We ran DD-PBE0 on HSE06 geometries on a vacancy of O in rutile TiO2 (P42/mnm) (charge +1, spin 1/2, about Cs symmetry, nucleus: Ti with 6 O at 1.91 to 1.99 Å, 3.51 Å from the atom with the most spin) (remark: hardly checked against measurements for such a metal; the defect's images may have set the spin's place; much of the isotropic part may be the PAW potential's error; its structure isn't quite that of the measured centre; the orbital term is left out, and may be large) and found that its isotropic hyperfine parameter a for ⁴⁷Ti is -3.03 MHz.
We ran PBEsol on HSE06 geometries on an interstitial Ti atom (Tiᵢ) in wurtzite gallium(III) nitride (charge +1, spin 3/2, about C3v symmetry, nucleus: Ti with 6 N at 2.18 to 2.38 Å and 6 Ga at 2.34 to 2.56 Å, part of the defect and with the most spin) (remark: transition-metal guests' couplings missed their lab check; the ground state is unsure; much of the isotropic part may be the PAW potential's error; the orbital term is left out, and may be large) and found that its isotropic hyperfine parameter a for ⁴⁷Ti is 15.6 MHz.